Calculated properties

| crystal | symmetry | case | method | remark | result |
|---|---|---|---|---|---|
| GaSr2BaO4F | I4/mcm, no. 140 | temperature: 300 K | DFT (r2SCAN) | - | a-axis lattice thermal conductivity of a single 100 nm grain 2.2 W/(m K); intragrain lattice thermal conductivity along b for a grain size of 100 nm 2.2 W/(m K); lattice thermal conductivity along the c axis within a single 100 nm grain 2.3 W/(m K) |
| Al2CO (aluminum monoxycarbide) | R-3m, no. 166 | free holes | r2SCAN + SOC | The undoped crystal's own electrons and holes change the coefficient by 10 μV/K or more up to 10¹⁸ per cm³ at 900 K, and the second set's often at heavier doping and lower temperature too. Those values hang on the gap, and on giving electrons and holes the same relaxation time. r2SCAN usually makes a gap too narrow. HSE06 gives these bands a gap of 1.76 eV | thermoelectric power at 600 K and a carrier density of 1e+18 cm⁻³ 671 μV/K; thermoelectric power at 600 K and a carrier density of 1e+19 cm⁻³ 473 μV/K; thermoelectric power at 600 K and a carrier density of 1e+20 cm⁻³ 274 μV/K; thermoelectric power at 600 K and a carrier density of 1e+21 cm⁻³ 83 μV/K |
| RuAlInO6 | P-31c, no. 163 | - | DFT (r2SCAN) | - | one-dimensional rms displacement of In atoms at 0 K 0.033 Å; one-dimensional rms displacement of Al atoms at 0 K 0.045 Å; one-dimensional rms displacement of Ru atoms at 0 K 0.030 Å; one-dimensional rms displacement of O atoms at 0 K 0.053 Å |
| SnMgBa2S5 | Cmc2_1, no. 36 | - | r2SCAN+rVV10 | - | largest phonon frequency in the Brillouin zone 385 1/cm; phonon band center 178 1/cm; TD derived from the average phonon frequency 341 K; largest gap in the vibrational density of states (VDOS) 10 1/cm; zero-point energy 33.1 meV per atom; gravimetric heat capacity at constant volume (298 K) 0.360 J/g·K |
| Ba2SrB2O6 | C2/m, no. 12 | electrons as charge carriers | HSE06 + SOC | - | maximum S²σ/τ at room temperature 3.5 ×10¹⁰ W/(m K² s); maximum S²σ/τ at 600 K 9.5 ×10¹⁰ W/(m K² s); maximum S²σ/τ at 900 K 17 ×10¹⁰ W/(m K² s) |
| HgAg2GeS4 | Pc, no. 7 | free holes | HSE06 + SOC | - | thermoelectric power at 900 K and a carrier density of 1e+18 cm⁻³ 733 μV/K; thermoelectric power at 900 K and a carrier density of 1e+19 cm⁻³ 535 μV/K; thermoelectric power at 900 K and a carrier density of 1e+20 cm⁻³ 340 μV/K; thermoelectric power at 900 K and a carrier density of 1e+21 cm⁻³ 163 μV/K |
| IrBiCa2O8 | Cmmm, no. 65 | - | HSE06 + SOC | The electrons are so heavy that they may hop rather than move in bands, which the calculation assumes | ratio of electrical conductivity to relaxation time at 600 K without doping 0.00010 ×10¹⁸ per Ω m s; ratio of electrical conductivity to relaxation time at 900 K without doping 0.0087 ×10¹⁸ per Ω m s |
| InKO | C2/m, no. 12 | O(1s) photoemission peak | hybrid DFT (HSE06) | - | BE relative to the VBM 528.49 eV |
| Zn3Ti3C | Fd-3m, no. 227 | - | DFT (r2SCAN) | - | one-dimensional rms displacement of Ti atoms at 0 K 0.041 Å; one-dimensional rms displacement of Zn atoms at 0 K 0.041 Å; one-dimensional rms displacement of C atoms at 0 K 0.054 Å |
| V6Si5 | Ibam, no. 72 | V(2p) photoemission peak, reference: vanadium, in space group 229 | DFT (r2SCAN) | - | BE relative to EF 512.57 eV; ΔBE 0.47 eV; initial-state component of the XPS chemical shift 0.45 eV; final-state contribution to the core-level shift 0.02 eV |
| alpha-MnMoO4-type chromium orthovanadate | - | temperature: 300 K | r2SCAN+U | - | phonon thermal conductivity (κph) 9.4 W/(m K); kL (no isotope scattering) 9.4 W/(m K); lattice contribution to the thermal conductivity with 100 nm grains 5.6 W/(m K); lattice contribution to the thermal diffusivity 3.7 mm²/s; CV 2.50 MJ/(m³ K); specific-heat-weighted anharmonic phonon linewidth in percent of frequency 1.3 |
| SrMg2P2O8 | P-3, no. 147 | - | DFT (r2SCAN) | - | dE_g/dT due to thermal expansion at room temperature -0.04 meV/K; band gap shift due to zero-point lattice expansion -31 meV; thermal expansion contribution to the band gap renormalization at room temperature (including zero-point expansion) -34 meV |